Calculated properties

formula	space group	theory	ΔE(VB1–VB2) [eV]
C12H10N4	P21/c	r2SCAN+rVV10	0.00